DFT-PBEsol predicts that CaBe2CS in P3m1 has a mean electron effective mass of 0.60 electron masses.

DFT (r2SCAN) predicts that germanium incorporated on the antimony sublattice (site 4 of 4) in In5PSb4 in R3m (1 of 12 replaced) has a lattice constant a of 4.513 Å, a lattice constant c of 55.73 Å, a mean distance from the doped site to its 4 nearest neighbours of 2.622 Å and a change in volume per atom of -1.492 %.

DFT-PBE predicts that the B2 YAu (110) surface (10.2-Å-thick slab) has a work function of 3.3 eV.

DFT-PBEsol gives the neutral lithium vacancy (next to 1 Bi, 10 Li and 3 Sb) in Li6SbBi in R-3m (32-atom supercell under -0.5% (0001) biaxial strain ({111} of the parent cubic lattice)) (remark: doubtful) a net spin moment of the cell of 0.202 μB and a largest spin moment on one atom of 0.017 μB.

DFT-PBE gives 2H-AlP a volume of 21 Å³ per atom.

DFT (LDA) gives hafnium incorporated on the tantalum sublattice in Ta3Pb in Pm-3n (1 of 24 replaced) (remark: doubtful: it includes the strain energy of another functional's geometry) a substitution energy of -0.2 eV.

DFT (LDA) predicts that a two-dimensional crystal of 1T-SnSSe (3-layer) (remark: doubtful) has an electron affinity of 6.3 eV.

rev-vdW-DF2 predicts that BiSbSe3 in R3m (remark: without LO-TO splitting) has a highest zone-center phonon frequency of 187 cm⁻¹.

PBE+D3 gives the CaGa3Si (100) surface in I4mm (4.5-Å-thick slab) (remark: doubtful: it includes the strain energy of another functional's geometry) a surface energy of 0.8 J/m².

PET-OMAD-S (machine-learned potential) gives rock-salt SnP a bulk modulus of 78 GPa.

DFT (r2SCAN) predicts that the neutral gallium vacancy in ScCu2GaO4 in P-3m1 (simulation box of 32 atoms) has a mean outward shift of the defect site's first shell of neighbours of 0.188 Å and a largest shift of a host atom of 0.229 Å.

HSE03 predicts that LaYAuCuO4 in P-6m2 has a calculated widest gap near the Fermi level of 3.313 eV and a calculated gap between filled and empty levels of 3.313 eV.

RPBE predicts that the tetragonal GeS2 (110) surface in I-42d (9.8-Å-thick slab) has a calculated band gap of 2.1 eV. In the lab, bulk GeS2 (phase not stated) shows a band gap of 3.4 eV.

DFT (r2SCAN) predicts that the Ti3NbCN3 (010) surface in Cm (7.5-Å-thick slab) has a work function of 3.2 eV.

PBE+D3 gives the HgZnTe2 (11-20) surface in R3m (6.7-Å-thick slab) an electron affinity of 3.9 eV.

DFT (LDA) gives platinum incorporated on the gold sublattice in PdAu in R-3m (1 of 16 replaced) a substitution energy of 0.4 eV.

DFT-PBE predicts that the hexagonal GdH3O3 (0001) surface (9.1-Å-thick slab) has a distance between the film's outermost nuclei of 8.694 Å and a shortest distance between two atoms of 0.971 Å.

DFT-PBEsol gives YSc3In2N6 in Pmmm (remark: doubtful) a mean electronic relative permittivity of 10.68 and a long-wavelength refractive index (mean over directions) of 3.268.

PW91 predicts that the Si3GeSn2 (100) surface in I-4m2 (d_slab = 8.3 Å, hydrogen termination) has an ionization potential of 4.5 eV.

DFT (r2SCAN) predicts that aluminum incorporated on the gallium sublattice (6-fold site) in Ru3Ga4 in P-1 ((100)-oriented, in-plane biaxial strain of -0.5%, 1 of 20 sites doped) (remark: doubtful: it includes the strain energy of another functional's geometry) has a substitution energy of -0.2 eV.

DFT-PBE gives the (10-11) surface of GaInO3 in R-3 (8.6 Å film) a calculated smallest direct gap of 1.244 eV. When bulk GaInO3 (β-Ga2O3 type, C2/m) is measured, the band gap is 3.3 eV (approximate).

WC gives the tetragonal LaVO4 (100) surface (7.5-Å-thick slab) an electron affinity of 3.8 eV.

DFT-PBE gives the AuGaPAs (11-20) surface in R3m (3.9-Å-thick slab) a mean distance to the nearest neighbour of 2.354 Å, a distance between the film's outermost nuclei of 2.494 Å and a shortest distance between two atoms of 2.285 Å.

PBE+D3(BJ) gives the Hg3SSeTe (11-20) surface in P3m1 (8.9-Å-thick slab) (remark: doubtful: it includes the strain energy of another functional's geometry) a surface energy of 0.2 J/m².